Formula, Space group, Case, Theory, Remark, Work function φ [eV]
InSbTe3, C2/m, "sheet, number of layers: 1", LDA, doubtful, 5.20
ZrSb, -, "(001) film, ~8 Å thick", GGA-PBEsol, -, 3.98